* (11-20) trigonal MgZn3O4 surface [P3m1, #156], 8.1 Å film: PBEsol+D3(BJ) (remark: doubtful: it includes the strain energy of another functional's geometry) surface energy γ 1.6 J m-2
* rhombohedral Al2CO [R3m, #160]: PBE average volume per atom 12 Å3/atom